crystal & symmetry & theory & V/N [Å^3/atom] \\
\hline
SnSi$_{2}$Ge$_{3}$ & P3m1, trigonal & GGA-PBEsol & 23.6 \\
Na$_{4}$TaNb$_{3}$O$_{12}$ & Im$\bar{3}$m, cubic & SevenNet-0 (machine-learned potential) & 12.8 \\